{"formula": "ZrFeSi", "sg": "P4/nmm", "xc": "MACE-MPA-0 (machine-learned potential)", "remark": "doubtful: it relaxed to a cell whose proportions differ from the given one's by over 8%", "softest optical mode frequency at q = 0 (negative if unstable) [1/cm]": 126.6}
{"formula": "Li2HgSiS3Se", "sg": "Cc", "xc": "mBJ", "m_e* [m_e]": 0.26}